Computed values

BaPb<sub>3</sub>O<sub>4</sub> (I4mm), +1.5% uniaxial strain along [100], other dimensions held | r2SCAN+rVV10 | strain energy: 1.831 meV atom⁻¹ | axial stress under uniaxial loading (tensile positive): 1.943 GPa
Rb<sub>2</sub>HfBr<sub>4</sub>I<sub>2</sub> (C2/m), +1.2% uniaxial strain along [010] | r2SCAN | strain energy: 0.263 meV atom⁻¹ | axial stress under uniaxial loading (tensile positive): 0.179 GPa
Te<sub>2</sub>Se (R3m), +2.4% biaxial strain in the (0001) plane, other dimensions held | rev-vdW-DF2 | strain energy: 8.453 meV atom⁻¹ | mean biaxial stress (tension positive): 1.804 GPa
LaAuO<sub>2</sub> (R-3m), +1.5% biaxial strain in the (0001) plane, other dimensions held | N12 | strain energy: 4.914 meV atom⁻¹ | mean biaxial stress (tension positive): 3.069 GPa
AgCuHgSnS<sub>4</sub> (I-4), +1% biaxial strain in the (100) plane | r2SCAN+D3(BJ) | strain energy: 0.714 meV atom⁻¹ | mean biaxial stress (tension positive): 0.504 GPa
H<sub>4</sub>SnP<sub>2</sub>F<sub>2</sub> (C2/m), -3% biaxial strain in the (001) plane, other dimensions held | PET-OMAD-S+D3(BJ) (machine-learned potential) | strain energy: 6.614 meV atom⁻¹ | mean biaxial stress (tension positive): -2.841 GPa
K<sub>4</sub>SiGeP<sub>4</sub> (I222), +2% uniaxial strain along [001], other dimensions held | PET-MAD-S 1.6+D3(BJ) (machine-learned potential) | strain energy: 1.837 meV atom⁻¹ | axial stress under uniaxial loading (tensile positive): 1.024 GPa
NiAs-type BaO (P63/mmc), +2% biaxial strain in the (10-10) plane, other dimensions held | AM05 | strain energy: 8.871 meV atom⁻¹ | mean biaxial stress (tension positive): 3.341 GPa
ZrSn<sub>2</sub>S<sub>3</sub>Se<sub>3</sub> (P3m1), +1% biaxial strain in the (0001) plane | LDA | strain energy: 1.962 meV atom⁻¹ | mean biaxial stress (tension positive): 1.380 GPa
B<sub>3</sub>N<sub>2</sub>P (I-4m2), +1.5% biaxial strain in the (110) plane | PBEsol | strain energy: 6.480 meV atom⁻¹ | mean biaxial stress (tension positive): 9.034 GPa
TeSe<sub>2</sub> (C2), +1.6% uniaxial strain along [010], other dimensions held | optPBE-vdW (remark: doubtful: it relaxed to a cell whose proportions differ from the given one's by over 8%) | strain energy: 0.465 meV atom⁻¹ | axial stress under uniaxial loading (tensile positive): 0.365 GPa
NaO<sub>2</sub>Cl (C2/c), +1% uniaxial strain along [001] | r2SCAN | strain energy: 0.239 meV atom⁻¹ | axial stress under uniaxial loading (tensile positive): 0.521 GPa
ScAlN2 (P4/mmm), +2.4% biaxial strain in the (001) plane | PBEsol | strain energy: 14.74 meV atom⁻¹ | mean biaxial stress (tension positive): 9.540 GPa
molybdenum dinitride (P-6m2), +1.5% biaxial strain in the (0001) plane | r2SCAN | strain energy: 8.158 meV atom⁻¹ | mean biaxial stress (tension positive): 9.410 GPa
Cd<sub>4</sub>HgS<sub>4</sub>Te (Imm2), +1% biaxial strain in the (001) plane | Stillinger-Weber (force field) | strain energy: 1.494 meV atom⁻¹ | mean biaxial stress (tension positive): 0.888 GPa
ZnMg3S3Se (R3m), +1.5% biaxial strain in the (11-20) plane | SevenNet-l3i5+D3(BJ) (machine-learned potential) | strain energy: 3.001 meV atom⁻¹ | mean biaxial stress (tension positive): 1.443 GPa